DFT results

formula; symmetry; case; theory; remark; result
single Rh adatom on uncoated GaAs(110); -; -; transition-state theory on PBEsol with r²SCAN+rVV10's prefactor; "the same calculation in r2SCAN+rVV10 missed its lab check on barriers; it lies within the top layers, so is no ordinary adatom"; "adatom hop rate per path along the second-easiest diffusion direction at 25 °C 1.3e-24 s⁻¹; adatom hop rate per path along the second-easiest diffusion direction at 100 °C 2.4e-17 s⁻¹; adatom hop rate per path along the second-easiest diffusion direction at 250 °C 4.6e-09 s⁻¹; adatom hop rate per path along the second-easiest diffusion direction at 400 °C 0.00018 s⁻¹"
amorphous In-Ga-Zn oxide (In:Ga:Zn = 5:1:6); -; "In atom (bonded to 6 O; 3.92 Å from the defect) at an O vacancy (charge 0; the missing O was bonded to 1 In and 3 Zn; nearest metals In at 1.5 Å, Zn at 1.5 Å, Zn at 2.4 Å, Zn at 2.9 Å and In at 3.5 Å)"; r2SCAN; "such values missed their lab check, which had only other elements; a learned potential made the glass; it may ionize in a larger cell; the sign means little, as η is near 1"; "C_Q(¹¹⁵In) -191 MHz; electric field gradient asymmetry parameter 0.94"
electron-impact cracking of WSCl3 gas to WCl3⁺ + S + 2e⁻; -; -; ωB97M-V//ωB97X-D3(BJ); "not checked against measurements; a ground state's spin is unsure"; 0 K thermochemical limit for the reaction 13.07 eV
α-Ga2O3; -; substitutional B on the Ga site; r2SCAN; this charge state isn't settled; μ_B in the PAW sphere at defect charge state q = +3 -0.01 μB
amorphous phase of InGaZnO4 (270 K/ps quench); -; Zn atom (bonded to 4 O at 1.89 to 2.09 Å), pristine structure from quench run 1; LAK on r²SCAN geometries; "such values missed their lab check; a learned potential made the glass"; ⁶⁷Zn quadrupolar coupling constant C_Q -26.8 MHz
CCHCO adsorbed on Ir(211); -; -; rev-vdW-DF2; this method missed its lab check; ΔE_form with CH4, H2O and H2 gases as the energy reference 3.10 eV
tetragonal LiPdH; P4/mmm, no. 123; DFT-r2SCAN optimised crystal structure; r²SCAN+SOC; -; "resistivity–mean free path product for transport along a, constant-λ approximation 14.9 ×10⁻¹⁶ Ω m²; (ρ₀λ)_c, constant mean free path 14.6 ×10⁻¹⁶ Ω m²; resistivity-mean free path product ρλ in the constant-λ approximation (from the orientationally averaged conductivity) 14.8 ×10⁻¹⁶ Ω m²"
isolated copper adatom on the (0001) surface of ruthenium subjected to 1.5% tensile biaxial strain; -; -; PBEsol; the same calculation in r2SCAN+rVV10 missed its lab check on metal adatoms; atomic adsorption energy with respect to the isolated atom (negative means binding) -3.651 eV
a-InGaZnO (In:Ga:Zn = 4:1:1); -; "In atom (bonded to 4 O; 3.53 Å from the defect) at an O vacancy (charge 0; the missing O was bonded to 3 In; nearest metals In at 1.5 Å, In at 1.9 Å, In at 2.9 Å, In at 3.5 Å and In at 3.7 Å)"; r2SCAN; "such values missed their lab check, which had only other elements; a learned potential made the glass; the structure isn't a minimum in HSE06"; "C_Q(¹¹⁵In) -237 MHz; electric field gradient asymmetry parameter 0.82"
gas-phase reaction SiH3(NsBu2) + HF → SiH2F(NsBu2) + H2; -; -; PBE0-D3(BJ); "not checked against measurements; the barrier from the reactants' complex may be much higher"; "enthalpy of activation at 298 K (one step, relative to separated reactants) 100.1 kJ mol⁻¹; entropy of activation at 298 K and 1 bar (elementary step, from separated reactants) -152 J/(mol K)"
bare α-Al2O3(0001); -; "surface Al atom (bonded to 3 O, and to F of the adsorbate; 0.3 Å above the adsorbate-free surface's top heavy atom) beside intact adsorbed SiF4, coverage 0.73 per nm²"; HSE06 ΔSCF on r²SCAN+rVV10 geometries; "its lab check passed, but had no case like this; partly dissociated, with a bond stretched by over 18%; its calibration, in a metal, may not carry over; a bond of the surface opens"; binding energy E_b of the aluminum 2p3/2 level with respect to the vacuum level of the surface without adsorbates (calibrated to one measured line) 78.96 eV
amorphous HfO2 with 6.7 OH per nm²; -; "reaction O-H* + Ru(tmm)(CO)3 → O-Ru(CO)3(tmm·H)* (Ru(tmm)(CO)3 = tricarbonyl(trimethylenemethane)ruthenium) at a full inhibitor layer of trimethoxy(propyl)silane (bound by Si(nPr)(OMe)3 + H* → SiC5H13O2* + CH4O; 2.5 per nm²), less one molecule per cell,, 1.19 nm² cell"; r²SCAN+rVV10; one patch of a glass that a learned potential made; "Bader charge of the reacting O atom at the transition state -1.17 e; Bader charge of the reacting H atom at the transition state 0.42 e; Bader charge of the reacting Ru atom at the transition state 1.09 e; Bader charge of the reacting C atom at the transition state -0.15 e"
gaseous GeHI; -; name: iodogermylene; ωB97M-V without VV10//ωB97X-D3(BJ); -; permanent dipole moment (PDM) 1.71 D
2H-AlN; -; Al on the N site, charge +1, spin 3/2, about C3v symmetry, nucleus: Al with 4 N at 1.87 to 1.90 Å, 4.91 Å from the atom with the most spin, mean of 6 alike; HSE06; the sign means little, as η is near 1; "aluminum-27 nuclear quadrupole coupling eQV_zz/h -2.61 MHz; asymmetry parameter η 0.93"
alpha-quartz SiO2; P3_221, no. 154; substitutional Os on the Si site, total magnetization (μB): 2 for q = -2, 3 for q = -3; HSE06; an unsure charge correction; "generalized coordinate change ΔQ, charge states -2/-3 4.01 amu^½ Å; peak atomic displacement for the -2/-3 charge-state pair 0.35 Å"
In-Zn-O in the amorphous phase (In:Zn at. ratio 1:1); -; "Zn atom (bonded to 4 O; 3.38 Å from the defect) at an O vacancy holding one H (charge +1; as H on metal; the missing O was bonded to 1 In and 3 Zn; nearest metals Zn at 1.9 Å, In at 1.9 Å, Zn at 2.1 Å, Zn at 2.6 Å and Zn at 3.3 Å)"; LAK on r²SCAN geometries; "such values missed their lab check; a learned potential made the glass"; ⁶⁷Zn quadrupolar coupling constant C_Q -9.8 MHz
rhombohedral BaTiO3; R3m; F on O's site, with the pure elements as reservoirs; rev-vdW-DF2 with HSE06 band edges; not checked against measurements; "defect formation energy at mid-gap -1.79 eV; stable charge state q at midgap E_F 1 e"
tricarbonyl(2,3-dimethylbutadiene)ruthenium adsorbed on bare θ-TaN(0001), ending in Ta; -; adsorbed as the whole molecule, 1.12 per square nanometre; rev-vdW-DF2; "the same calculation in r2SCAN+rVV10 missed its lab check; the surface is metastable, as it has a lower form"; binding energy to the surface (negative if bound) -7.23 eV
orthorhombic ZrSi; Cmcm, no. 63; stoichiometric composition; r²SCAN + transition-state theory with r²SCAN vibrations; "this method missed its lab check on diffusion in compounds; a lower path may exist"; "diffusion activation energy Q of Zr in the c direction at 300 °C (net atomic transport, not tracer) 5.62 eV; base-10 logarithm of the net-transport diffusion coefficient of zirconium along [001], as distinct from its tracer value, in cm²/s at 100 °C -76.0; base-10 logarithm of the net-transport diffusion coefficient of zirconium along [001], as distinct from its tracer value, in cm²/s at 300 °C -49.6; base-10 logarithm of the net-transport diffusion coefficient of zirconium along [001], as distinct from its tracer value, in cm²/s at 400 °C -42.2; frequency factor D_0 for net transport of zirconium along c, as distinct from tracer diffusion 0.7 cm²/s; activation volume ΔV* of the net-transport diffusion coefficient of Zr along c (not the tracer coefficient) 1.22 atomic volumes"
Br atom loss from gaseous GaBr3 to form GaBr2; -; -; ωB97M-V//ωB97X-D3(BJ); not checked against measurements; dissociation energy at 0 K 3.39 eV
PH3 adsorbed on Si-terminated t-MoSi2(112); -; -; optB88-vdW//rev-vdW-DF2; the same calculation in rev-vdW-DF2 missed its lab check; ΔE_ads (negative for stable adsorption) -0.60 eV
reaction Ga(PH3)(g) + e⁻ → Ga⁻(g) + PH3⁺(g) + e⁻; -; -; PBE0-D3(BJ)//ωB97X-D3(BJ); "not checked against measurements; an atom's spin-orbit lowering may be too small"; 0 K thermochemical limit for the reaction 9.72 eV
Sc-doped monoclinic Hf0.5Zr0.5O2 (P21/c) with Sc on 6.25% of cation sites and charge-compensating vacancies on 1.56% of O sites; -; in-plane cell vectors of the polar phase's (111) plane scaled by -1% biaxial strain, own orientation of lowest energy, one special quasi-random Hf15Zr15Sc2O63 cell; r2SCAN; "not checked against measurements; the monoclinic phase is strongly distorted"; "⟨ε^S⟩, static relative permittivity 22.9; static relative permittivity perpendicular to the film, strain fixed, long axis ~55° and twofold axis ~55° from the normal, normal in its acute angle 22.0; ε_∞ (mean) 4.66; smallest eigenvalue of the static ε_r tensor at zero strain change 16.3; intermediate principal static dielectric constant at constant strain 22.3; maximum principal static dielectric constant, strain-clamped 30.1"
vacuum-separated ZrO2 (110) slab containing 4 cation planes and constructed from the tetragonal structure (space group P42/nmc); -; 2 adsorbed H2O per face per 26 Å² surface unit cell, indices based on a 3.6 × 3.6 × 5.2 Å unit cell; r²SCAN+rVV10; "not checked against measurements; the bare film was held to its symmetry; sensitive to the arrangement of H"; shift in bulk-based ionization potential from the bare-slab value (averaged over both surfaces) -2.20 eV
bixbyite In2O3; Ia-3; Cu on In's site, charge +1, spin 3/2, on the In site with 6 O at a mean 2.18 Å, about C1 symmetry; r²SCAN on HSE06 geometries; the ground state is unsure; "combined contribution of all copper atoms to the net spin magnetisation 0.97 electrons; combined contribution of all indium atoms to the net spin magnetisation -0.03 electrons; combined contribution of all oxygen atoms to the net spin magnetisation 2.06 electrons"
gas-phase reaction Al(iPr-amd)Cl2 → Al(CH3)Cl2 + CH3CH(CH3)NC(CH3)NCHCH3; -; iPr-amd: N,N'-diisopropylacetamidinate; transition-state theory on r²SCAN-D4//PBE0-D3(BJ) with Lindemann falloff; "the same calculation in ωB97M-V missed its lab check on main-group rates; the saddle lies below the separated products; a bond opens before this saddle, over an unknown barrier"; log10(k_max / s⁻¹) at 300 °C in 100 Pa N2, with k_max an upper bound on the rate constant -9.3
gas-phase reaction Ge(dmamp)2 + NH3 → Ge(NH2)(dmamp) + Hdmamp; -; dmamp: 1-dimethylamino-2-methyl-2-propoxo; transition-state theory on r²SCAN-D4//PBE0-D3(BJ); "not checked against measurements; the barrier from the reactants' complex may be much higher"; "log10 of the rate per molecule in s⁻¹ at a co-reactant partial pressure of 100 Pa and 200 °C -6.2; log10 of the rate per molecule in s⁻¹ at a co-reactant partial pressure of 100 Pa and 300 °C -4.7; log10 of the rate per molecule in s⁻¹ at a co-reactant partial pressure of 100 Pa and 400 °C -3.7"
Pt; Fm-3m; free-standing 0.42 nm thick (110) film, 3 atomic layers, 300 K, current along [1-10]; PBEsol; not checked against measurements; "ballistic conductance normalised to width 9.75 G₀/nm; ballistic electrical conductance divided by cross-section area 1.82 ×10¹⁵ S/m²; ballistic conductance per area normalized to the bulk value 0.851; conductivity relative to bulk at the same constant relaxation time 0.901; majority-spin fraction of the ballistic conductance 47 %"
a-InGaZnO (In:Ga:Zn = 4:2:3); -; O atom (bonded to 2 In and 1 Zn at 1.90 to 2.19 Å), pristine structure from quench run 3; r2SCAN; "such values missed their lab check; a learned potential made the glass"; "¹⁷O quadrupole coupling C_Q (eQV_zz/h) 3.96 MHz; electric field gradient asymmetry parameter 0.13"
regular Hf-O bonding site near the all-amorphous interface of HfO2 on InGa3Zn2O8; -; 3.0 Å into the amorphous HfO2 from interface 1, total charge 0, reaction: Hf-O + H2O → Hf-OH + H-O; RPBE; "one path at one site in one model; a route with other bond changes is lower; may include a change elsewhere in the stack; the reactants have a lower arrangement; not checked against measurements"; E_a (forward) 1.28 eV
initially bare InP(110), after adsorbing 4.1 HBr per nm²; -; reaction HBr(g) → HBr(surface, split or whole), 1.47 nm² cell; RPA@PBEsol//r²SCAN+rVV10; r2SCAN+rVV10 missed its lab check on metals; ΔE_r averaged over coverage from 0 to this value -1.74 eV
reactant complex of the gas-phase oxidative addition Ir(C2H4)Cp + HI → IrH(C2H4)CpI; -; spin multiplicity 1; PBE0-D3(BJ)//ωB97X-D3(BJ); not checked against measurements; relative enthalpy at 298 K (vs. separated reactants) -83.4 kJ mol⁻¹